ZrTaSn (P4/nmm) / GGA-PBEsol / DOS within ~0.2 eV of E_F 0.504 states/eV per atom / elastic tensor component C11 156.9 GPa / elastic tensor component C12 177.5 GPa / elastic tensor component C13 93.57 GPa / elastic tensor component C33 253.8 GPa / elastic tensor component C44 56.96 GPa
LaSbO₄ (I4₁/a, No. 88) / SevenNet-l3i5+D3(BJ) (machine-learned potential) (remark: without LO-TO splitting) / highest optical phonon frequency at Γ 701 cm-1
ScPd₂ZnGa₂ (P3̄m1, No. 164) / N12 (remark: doubtful: it includes the strain energy of another functional's geometry) / formation energy -0.67 eV per atom
MgAg₂SnSe₄ (I4̄2m, No. 121) / GGA-PBEsol / Hill-averaged shear modulus G_H 12.72 GPa / Hill-averaged Young's modulus 35.27 GPa / elastic tensor component C11 59.97 GPa / elastic tensor component C12 47.67 GPa / elastic tensor component C13 46.36 GPa / elastic tensor component C33 63.84 GPa
YZnGa (P6₃mc, No. 186), pressure: 4 GPa / PET-OMAD-S (machine-learned potential) / lowest optical phonon frequency at Γ (imaginary shown as negative) 117.8 cm-1
Zr₆CuGa (Pm3̄, No. 200) / SevenNet-l3i5 (machine-learned potential) / formation energy -0.16 eV per atom
Sr₂ZnSeO₆ (Fm3̄m, No. 225) / GGA-PBEsol / Hill-averaged shear modulus G_H 78.51 GPa / Hill-averaged Young's modulus 199.4 GPa / elastic tensor component C11 226.4 GPa / elastic tensor component C12 103.3 GPa / elastic tensor component C44 92.38 GPa / frequency of the highest optical mode at Γ in the computed cell 706.2 cm-1
Mg₂MnI₆ (C2/m, No. 12) / HSE / net spin moment 0.56 μB per atom
ordered CdBeS₀.₅Te₁.₅ (P3m1, No. 156) / r²SCAN / atomic volume 26.5 Å3/atom
LaFeGa5 (P4/mmm) / GGA-PBEsol (remark: not the ground state; doubtful) / lowest optical phonon frequency at Γ (imaginary shown as negative) 57.01 cm-1
KAsTe₂ (R3m, No. 160) / PBEsol+D3(BJ) / hole effective mass (harmonic mean over directions) 0.723 m_0
TaTi₂Mo₉ (Immm, No. 71) / r²SCAN / ρ 10.02 g/cm^3 / average nearest-neighbor distance 2.724 Å / cell parameter a 4.467 Å / unit-cell edge length b 6.317 Å / cell parameter along the c axis 13.39 Å / mean Ta–neighbor distance (8 nearest neighbors) 2.741 Å
V₂Ru (P3̄m1, No. 164) / LDA / atomic volume 12.7 Å3/atom
ordered AlSb₀.₂₅As₀.₇₅ (P2₁, No. 4) / r2SCAN+D4 / calculated energy gap 0.49 eV
Sc₂CrN₃ (C2/m, No. 12) / GGA-PBEsol / net spin moment 0.00 μB per atom
AlLaPt (P4/nmm) / MS-PBEl / calculated energy gap 0.00 eV
Au₂Ag (Immm, No. 71) / BEEF-vdW / lowest optical phonon frequency at Γ (imaginary shown as negative) 61.85 cm-1
VCrB2 (Amm2), at 2.5 GPa / HSE (remark: without LO-TO splitting) / highest optical phonon frequency at Γ 809 cm-1
YRu₂B₂ (I4/mmm, No. 139) / SevenNet-l3i5 (machine-learned potential) (remark: without LO-TO splitting) / highest optical phonon frequency at Γ 472 cm-1
Sn2AlNbO6 (Pmm2) / HSE / ρ 5.886 g/cm^3 / average nearest-neighbor distance 1.922 Å / cell parameter a 3.761 Å / unit-cell edge length b 7.607 Å / cell parameter along the c axis 4.469 Å / avg. NN distance at the Sn site (11 neighbors) 2.768 Å
Mg₂Nb₂S₇ (C2/m, No. 12) / HSE / calculated energy gap 1.37 eV
InAl₂NSb₂ (Imm2, No. 44) / HSE / DOS within ~0.2 eV of E_F 0.030 states/eV per atom
BaSnS₂ (Pm, No. 6) / r2SCAN+SOC (remark: doubtful: it includes the strain energy of another functional's geometry) / formation energy -1.51 eV per atom
MoFe₄ (I4/m, No. 87) / r²SCAN (remark: doubtful) / formation energy 0.08 eV per atom